Crystal & Space group & System & Functional & Remark & Result \\
\hline
VPd3 & Pm-3m & - & r2SCAN+SOC & doubtful: the cells may be in different spin or electronic states, so their differences needn't come from the stated change & density of states within about 0.2 eV of the Fermi level 1.187 states/eV per atom; largest spin moment on one atom 1.690 μB \\
CoIrSc₂ & P4/mmm & P4/mmm-type order, 33% pairs of dissimilar atoms & DFT (PBEsol) & - & density of states within about 0.4 eV of the Fermi level 0.391 states/eV per atom; spin polarisation near the Fermi level 10.40 %; largest spin moment on one atom 0.402 μB; energy relative to the P4/mmm order with 67% unlike pairs 2.012 meV/atom \\
BiLa₂O₄Te₂Y & Amm2 & uniaxial [010] strain of -3% & DFT (r2SCAN) & - & mean electron effective mass 0.96 electron masses \\
HfNb₆P₄ & P6̄m2 & - & MACE-MPA-0 (machine-learned potential) & doubtful: the cell is unstable against strain in DFT & elastic constant C44 90.76 GPa; Poisson's ratio (Hill average) 0.345; longitudinal speed of sound in a polycrystal 6.356 km/s; transverse speed of sound in a polycrystal 3.091 km/s; elastic Debye temperature 408.5 K \\
LaFeCN & P4/nmm & at 20 GPa & DFT (r2SCAN) & - & calculated band gap 0.00 eV \\
CuNa₅O₂Te & P4/mmm & [100]–[001] shear strain: +1.2% & DFT (r2SCAN) & doubtful: the cell may not be fully relaxed & hole mass (harmonic mean over directions) 1.282 m_e \\
Sc2OIBr & C2/m & on the lattice of Y2OIBr & vdW-DF2 & doubtful: the gap is so narrow that the bands may be crossed or inverted & calculated band gap 0.03 eV \\
AuGeInS₂Se₂ & C2 & - & mTASK & - & mean electron effective mass 0.22 electron masses \\